compound; symmetry; case; theory; remark; result
bare (111) surface of cubic bixbyite Y2O3; -; "etch step *Y + *OH + HCl(g) → *Y-Cl + H2O(g) (HCl turning OH into H2O; once the site has reacted with 1 HCl), 1.94 nm² cell"; rev-vdW-DF2//r2SCAN+rVV10; not checked against measurements; "activation barrier (from the adsorbed state) 0.51 eV; transition-state energy (relative to the separated reactants) 0.19 eV; reverse barrier (from the adsorbed products) 1.08 eV; overall barrier (largest rise from any state to a later one, desorption included) 0.54 eV"
HZO; #7; hafnium vacancy, net spin 0 μB at charge 0 and 1 μB at charge -1; HISS; the same atoms are lower as another defect; "mass-weighted displacement ΔQ between the charge states (0/-1) 6.02 amu^½ Å; largest displacement of an atom between the charge states (0/-1) 1.02 Å"
gas-phase formation of CoI(CO)3 and CH3CHCH2 from Co(CH2CHCH2)(CO)3 and HI by protonolysis; -; -; ωB97X-D3(BJ); -; "reaction entropy at 298 K and 1 bar 69.3 J/(mol K); zero-point contribution to the reaction enthalpy 2.5 kJ/mol"
adsorbate-free anatase TiO2(101); -; band of the Mo-O stretch of O bonded to Mo and Ti (one mode per cell) at the reacting site before the step MoO2Cl* → MoO2* + Cl* (earlier: MoO2Cl2 dissociates at its bond to Cl), 1.2 nm² cell; PBEsol; not checked against measurements; infrared intensity (per cell, field normal to the surface) 37 km/mol